Simulation summary

With r²SCAN, we obtain for LuBi (P6_3/mmc, No. 194) a formation energy of -0.9 eV per atom.
With r2SCAN+U, we obtain for CoRe2O8 (Cm) a formation energy of -1.7 eV per atom.
Calculations on PbSbF9 (C2/c, No. 15) with r²SCAN yield a formation energy of -2.2 eV per atom.
With r2SCAN+rVV10, we obtain for EuSO4 (I4_1/a, No. 88) a formation energy of -2.4 eV per atom.